{"compound": "otherwise hydrogen-terminated Si(110) surface", "system": "band of the Si-H stretch of SiH bonded to three Si (2 modes per cell) at the reacting site after the step SbH3(g) → SbH2* + H* (at two bonded surface atoms (bare Si and bare Si)), slab model with a cell area of 1.3 nm²", "method": "r²SCAN+rVV10", "remark": "not checked against measurements; this method's intensities are noisy on Si and Ge, and weak ones by twofold or more; the product may have lower forms", "IIR per cell (E ⊥ surface) [km/mol]": 15}